Computed values

silanol-terminated SiO$_{2}$(101) in the α-cristobalite structure, α$_{OH}$ = 4.9 OH/nm² (single silanols only), reaction O-Ni(iPr-amd)* + N2H4 → O-Ni(NHNH2)* + HiPr-amd (co-reactant's ligand exchange; following O-H* + Ni(iPr-amd)2 → O-Ni(iPr-amd)* + HiPr-amd; the grafted Ni is bonded to one O and one OH of the surface; iPr-amd = N,N'-diisopropylacetamidinato), slab model with a 1.63 nm² lateral cell; rev-vdW-DF2//r²SCAN+rVV10 (remark: not checked against measurements; the reference surface isn't in its lowest form; the reference surface relaxed to a lower form; the surface rearranged as it relaxed); adsorption energy before reaction (negative if bound) -1.79 eV; reaction energy (from the separated reactants to the separated products) 0.61 eV; reaction energy (from the separated reactants to the separated products, at the best site found) -0.12 eV; reaction energy (from the separated reactants to the adsorbed products, before desorption) -1.18 eV; desorption energy of the gaseous product 1.79 eV